Computed values

Calculations on the N_O defect in a-Ga-Zn-O (Ga/Zn = 1/1) (at an O site originally bonded to Ga at 1.92 Å, Ga at 1.96 Å, Zn at 2.00 Å, Zn at 2.21 Å, Fermi level at the conduction band minimum, against ½N2 and ½O2) with DD-PBE0 (remark: a learned potential made the glass; not checked against measurements, and a related check on crystals missed; one site in one model) yield a formation energy in charge state +1 of 7.43 eV and a formation energy in charge state -1 of 2.65 eV.